{"compound": "Pt9ZnIn2", "space_group": "P4/mmm", "system": "Ag substituting for In, 1 in 4", "method": "HSE06 hybrid DFT", "DOS within ~0.4 eV of E_F [states/eV per atom]": 0.624}
{"compound": "Ru5NiAl6", "space_group": "P4/mmm", "system": "Au substituting for Ru (site 2 of 3), 1 in 20", "method": "DFT (PBEsol)", "DOS within ~0.4 eV of E_F [states/eV per atom]": 0.595}
{"compound": "Ti6Cu4In3Pb3", "space_group": "Amm2", "method": "r2SCAN meta-GGA", "DOS within ~0.4 eV of E_F [states/eV per atom]": 0.639}
{"compound": "Mg3Y3CuZnGa", "space_group": "P3", "system": "neutral magnesium monovacancy, 27-atom cell", "method": "HISS", "DOS within ~0.4 eV of E_F [states/eV per atom]": 0.562}